Al4P3Sb [No. 38] by r2SCAN => mean atomic volume 22.5 Å^3/atom
L12 TiPd3 [Pm-3m], +2% biaxial strain in the (001) plane, other dimensions held by revTPSS => calculated E_g 0.00 eV
Cs2HfBr5I [No. 107] by r²SCANh => calculated E_g 3.79 eV
K3LuBrCl5 [P1] by HSE06 => bulk modulus K 15 GPa